crystal & symmetry & method & first-neighbor distance r(V–O) [Å] & first-neighbor distance r(Fe–O) [Å] \\
\hline
Fe5V14O32 & P1 & r²SCAN+U & 1.64 & 1.82 \\